- RhCu₂ (P3̄m1): vdW-DF-C09 average volume per atom 12.3 A^3/atom
- Ca4BiS2I (I4/mmm): PET-OMAD-S (machine-learned potential) average volume per atom 27.8 A^3/atom